When a (010) slab of Sr3ZnIn (Cmcm, no. 63) (10.8 Å film) is calculated with rev-vdW-DF2, the average DOS within approximately ±0.2 eV of the Fermi level is 0.689 states/eV per atom. We ran PBEsol on a (101) slab of Li4SSe (P4/mmm, no. 123) (13.4 Å film) and found that its average distance from each atom to its closest neighbor is 2.482 Å, its z_max − z_min of the slab's atomic positions is 11.51 Å and its separation of the closest pair of atoms is 2.415 Å. When HfSi6C7 (Imm2, no. 44) is calculated with PBEsol, the directional harmonic mean hole mass ⟨1/m_h*⟩⁻¹ is 0.700 m_e. We ran r²SCAN+rVV10 on Ge on the Zn site (Ge_Zn) in stannite-type Cu2ZnSiTe4 (1 in 4) and found that its energy of substitution is 1.90 eV. We ran PET-OMat-S (machine-learned potential) on Hf4Ti2SiGe3 (Amm2) and found that its atomic volume is 17.9 Å³ per atom. We ran LDA on a sheet of Al2S2Se (C2/m) (4 layers) and found that its directional harmonic mean hole mass ⟨1/m_h*⟩⁻¹ is 0.407 m_e. We ran PBEsol+D3(BJ) on a (110) slab of HgZnO2 (I-42d, no. 122) (3.5 Å film) and found that its specific surface energy is 1.02 J/m^2. When a neutral C interstitial defect (C_i) in RuCoAl2 (Pmm2, no. 25) (24-atom cell) is calculated with r2SCAN, the average DOS within approximately ±0.4 eV of the Fermi level is 0.373 states/eV per atom. When a (10-11) slab of KBS2 (potassium metathioborate) (R-3c, no. 167) (10.7 Å film) is calculated with HSE06, the ionisation energy is 5.84 eV. When Pt on the Pd site (Pt_Pd) (next to 5 Al and 7 Pd) in Pd5Al3 (Pbam, no. 55) (1 in 20) is calculated with HSE06, the average DOS within approximately ±0.4 eV of the Fermi level is 0.266 states/eV per atom. We ran LDA on YCu4 (I4/mmm, no. 139) and found that its average DOS within approximately ±0.2 eV of the Fermi level is 0.440 states/eV per atom. When Mo substituting for Ta in Zr2TaWC4 (P2/m) (1 in 4) is calculated with HSE06, the average DOS within approximately ±0.4 eV of the Fermi level is 0.249 states/eV per atom. We ran HSE06 on S on the O site (S_O) (site 4 of 4) in BaPbZr2O6 (Cm, no. 8) (1 in 18) and found that its calculated largest energy gap near the Fermi level is 4.489 eV and its calculated HOMO-LUMO energy gap ΔE_HL is 4.489 eV. We ran MACE-MPA-0 (machine-learned potential) on Y6In2C (Fm-3m) and found that its atomic volume is 26.2 Å³ per atom. When the (100) surface of PbClI (P4/nmm) (11.8 Å film) is calculated with LDA, the calculated direct gap E_g,dir is 2.310 eV. We ran HISS on a (100) slab of MgCd4Se5 (I-4, no. 82) (9.6 Å film) and found that its ionisation energy is 6.40 eV. When Zn2In3AlO8 (R-3m, no. 166) is calculated with N12, the calculated largest energy gap near the Fermi level is 1.951 eV and the calculated HOMO-LUMO energy gap ΔE_HL is 1.951 eV. We ran r²SCAN+SOC on the (110) surface of Zr4Al (I4/m) (9.9 Å film) (remark: doubtful: it includes the strain energy of another functional's geometry) and found that its specific surface energy is 2.05 J/m^2. When a (110) slab of Fr3IrF6 (Fm-3m, no. 225) (10.2 Å film) is calculated with HSE12s, the electron affinity is 1.81 eV. When a neutral Cd-on-Zn antisite defect (Cd_Zn) (site 1 of 5) in Cd2Zn5S6Se (R3m, no. 160) (42-atom cell, from the pure elements) is calculated with TM (remark: doubtful: it includes the strain energy of another functional's geometry), the defect formation enthalpy ΔH_f is 0.29 eV. We ran r2SCAN on the (010) surface of Ta3NbV (C2/m) (9.1 Å film) and found that its E_vac − E_F is 4.76 eV. We ran PBEsol on a (001) slab of low cristobalite (silicon(IV) oxide) (12.3 Å film) and found that its ionisation energy is 8.07 eV. Experimentally, SiO2 (amorphous) has an ionisation energy of 9.4 eV. We ran r2SCAN on Pt4GaSi (P4/mmm, no. 123) and found that its cell length a is 4.054 Å and its unit-cell edge length c is 5.780 Å. We ran HSE06 on P on the N site (P_N) in AgBC4N4 (silver tetracyanoborate) (P-43m, no. 215) (1 in 16) and found that its calculated largest energy gap near the Fermi level is 5.159 eV and its calculated HOMO-LUMO energy gap ΔE_HL is 5.159 eV. We ran r²SCAN+SOC on LaPt2PdSi2 (P-3m1, no. 164) and found that its heat of formation is -1.01 eV/atom. We ran PBEsol on ScPdCu4 (F-43m, no. 216) and found that its atomic volume is 13.2 Å³ per atom. When a (11-20) slab of SrMg5P4 (P-3m1, no. 164) (6.3 Å film) is calculated with r2SCAN, the ionisation energy is 4.52 eV. We ran HSE06 on a (100)-oriented film of BiAlO3 (about 8 Å thick (on the ordered crystal's own axes), with La for the outermost Bi) and found that its calculated direct gap E_g,dir is 3.942 eV. When vanadium on the Bi site in R-phase bismuth iron oxide (1 in 8) is calculated with r2SCAN, the net spin magnetization integrated over the cell is 2 μB and the maximum local spin moment is 3.872 μB. When YPO4 (yttrium(III) phosphate) (P6_222, no. 180) is calculated with DD-RSH-CAM, the calculated E_gap is 9.26 eV. As measured, YPO4 (I41/amd) has a band gap of 8.1 eV. When Sr2ZnO2I2 (I4/mmm, no. 139) is calculated with MACE-MPA-0+D3(BJ) (machine-learned potential), the lowest zone-center optical phonon frequency (negative if imaginary) is 56.60 cm^-1. We ran r²SCAN+rVV10 on Cu on the Fe site (Cu_Fe) in FeZrBr6 (C2/m, no. 12) (1 in 4) (remark: doubtful: the moment doesn't fit the electron count, so bands are partly filled on this k-mesh) and found that its net spin magnetization integrated over the cell is 4.449 μB and its maximum local spin moment is 3.665 μB.